{"formula": "ZrYC₂", "sg": "P4/mmm", "xc": "GGA-PBEsol", "Debye temperature Θ_D from the average sound velocity [K]": 598.5}
{"formula": "Cs3Cu3As2", "sg": "R-3m", "xc": "GGA-PBEsol", "Debye temperature Θ_D from the average sound velocity [K]": 134.1}
{"formula": "GaAlSb2", "sg": "Pmm2", "xc": "PET-OMat-S (machine-learned potential)", "Debye temperature Θ_D from the average sound velocity [K]": 264.0}
{"formula": "AgPt₂Mo", "sg": "P4/mmm", "xc": "HSE", "Debye temperature Θ_D from the average sound velocity [K]": 320.5}
{"formula": "CsSbO2", "sg": "C2/c", "xc": "GGA-PBEsol", "Debye temperature Θ_D from the average sound velocity [K]": 169.3}
{"formula": "Mg2Pd2Ga", "sg": "Immm", "xc": "HSE", "Debye temperature Θ_D from the average sound velocity [K]": 284.6}
{"formula": "Na₂RbCsBrCl₃", "sg": "Cm", "xc": "GGA-PBEsol", "Debye temperature Θ_D from the average sound velocity [K]": 178.8}
{"formula": "BaAuCu", "sg": "P-6m2", "xc": "GGA-PBEsol", "Debye temperature Θ_D from the average sound velocity [K]": 174.6}
{"formula": "Mg₂SiGe₂", "sg": "Cm", "xc": "GGA-PBEsol", "Debye temperature Θ_D from the average sound velocity [K]": 247.2}
{"formula": "Au₃AgLa", "sg": "Imm2", "xc": "PET-OMat-S (machine-learned potential)", "Debye temperature Θ_D from the average sound velocity [K]": 128.2}
{"formula": "Ir5Si", "sg": "Cmmm", "xc": "GGA-PBEsol", "Debye temperature Θ_D from the average sound velocity [K]": 378.4}
{"formula": "WHf₂", "sg": "C2/m", "xc": "r²SCAN", "Debye temperature Θ_D from the average sound velocity [K]": 247.4}
{"formula": "ordered InP₀.₆As₀.₄", "sg": "Imm2", "xc": "GFN1-xTB (tight binding)", "Debye temperature Θ_D from the average sound velocity [K]": 226.5}
{"formula": "AlSrSiO₄F", "sg": "C2/c", "xc": "GGA-PBEsol", "Debye temperature Θ_D from the average sound velocity [K]": 570.2}
{"formula": "AlInCu₂S₄", "sg": "I4̄2m", "xc": "GGA-PBEsol", "Debye temperature Θ_D from the average sound velocity [K]": 334.0}
{"formula": "Ca₃GeN₃", "sg": "R3̄", "xc": "GGA-PBEsol", "Debye temperature Θ_D from the average sound velocity [K]": 515.4}